Calculated properties

DFT-LDA predicts that RuCo<sub>2</sub>NiPtAl<sub>5</sub> (space group Amm2) has a density of states within about 0.2 eV of the Fermi level of 0.450 states/eV per atom.
DFT (PBEsol) predicts that LaY<sub>3</sub>Ag<sub>2</sub> (space group P4/mmm) (ε_[110] = +1.2%, uniaxial) has a density of states within about 0.2 eV of the Fermi level of 1.143 states/eV per atom, an energy relative to the unstrained cell of 0.775 meV/atom and a uniaxial stress, positive in tension of 0.766 GPa.
DFT (PBEsol) gives ScZrBi (space group I4/mmm) (-4.5% biaxial strain in (110), no Poisson relaxation) a density of states within about 0.2 eV of the Fermi level of 0.876 states/eV per atom, an energy relative to the unstrained cell of 72.49 meV/atom and a mean in-plane stress, positive in tension of -12.39 GPa.
r2SCAN meta-GGA gives Pd<sub>2</sub>Cu<sub>2</sub>Sn (space group C2/m) ((001)-plane biaxial strain: +2%) a density of states within about 0.2 eV of the Fermi level of 0.376 states/eV per atom, an energy relative to the unstrained cell of 2.854 meV/atom and a mean in-plane stress, positive in tension of 1.806 GPa.
HSE12s gives TiNi<sub>2</sub>Si<sub>6</sub> (space group P-3m1) a density of states within about 0.2 eV of the Fermi level of 0.292 states/eV per atom.
r2SCAN+SOC gives Sb<sub>2</sub>AsTe (space group R-3m) (lattice parameters set to Bi<sub>2</sub>AsTe values) (remark: doubtful) a density of states within about 0.2 eV of the Fermi level of 0.648 states/eV per atom and a mean Fermi velocity of 8.417 10⁵ m/s.
AM05 gives V4CuAgGa2 (space group Pm) a density of states within about 0.2 eV of the Fermi level of 0.682 states/eV per atom.
DFT-LDA gives ZrCo<sub>2</sub>Ga (space group Fm-3m) (lattice parameters set to ZrPd<sub>2</sub>Ga values) a density of states within about 0.2 eV of the Fermi level of 0.559 states/eV per atom, a mean Fermi velocity of 2.976 10⁵ m/s, a spin polarisation near the Fermi level of 57.30 % and a largest spin moment on one atom of 0.587 μB.
OFR2 gives RhPdNi<sub>2</sub>Ge<sub>2</sub> (space group P4mm) (ε_[100] = +0.75%, uniaxial) a density of states within about 0.2 eV of the Fermi level of 0.404 states/eV per atom.
DFT-LDA predicts that CoNiAl (space group I4mm) has a density of states within about 0.2 eV of the Fermi level of 1.409 states/eV per atom, a mean Fermi velocity of 1.864 10⁵ m/s, a spin polarisation near the Fermi level of -48.57 %, a largest spin moment on one atom of 0.509 μB, a magnetocrystalline anisotropy (positive for an easy axis) of -0.054 meV/atom and a magnetocrystalline anisotropy per volume (positive for an easy axis) of -0.770 MJ/m³.
r2SCAN+rVV10 gives In<sub>2</sub>STe<sub>2</sub> (space group R-3m) a density of states within about 0.2 eV of the Fermi level of 0.230 states/eV per atom.
r2SCAN-L gives HfNi<sub>3</sub>Si<sub>4</sub> (space group Pm) ((010)-plane biaxial strain: -4.5%) a density of states within about 0.2 eV of the Fermi level of 0.470 states/eV per atom, an energy relative to the unstrained cell of 47.04 meV/atom and a mean in-plane stress, positive in tension of -11.82 GPa.
DFT (PBEsol) predicts that Cu5Al3 (space group P3m1) (remark: doubtful) has a density of states within about 0.2 eV of the Fermi level of 0.339 states/eV per atom.
DFT (PBEsol) predicts that Au6In (space group R-3) (at 5 GPa) has a density of states within about 0.2 eV of the Fermi level of 0.312 states/eV per atom.
DFT (PBEsol) gives BaZn<sub>2</sub>Si (space group Pmmn) a density of states within about 0.2 eV of the Fermi level of 0.411 states/eV per atom, a shear modulus (Hill average) of 30.75 GPa, a Young's modulus (Hill average) of 77.31 GPa, an energy relative to the R3m structure of -16.10 meV/atom, a Poisson's ratio (Hill average) of 0.257 and a longitudinal speed of sound in a polycrystal of 4.052 km/s.
mBEEF predicts that Zr<sub>2</sub>Fe<sub>2</sub>RhPdAl<sub>2</sub> (space group P-4m2) (lattice parameters set to Ti<sub>2</sub>Fe<sub>2</sub>RhPdAl<sub>2</sub> values) has a density of states within about 0.2 eV of the Fermi level of 0.435 states/eV per atom.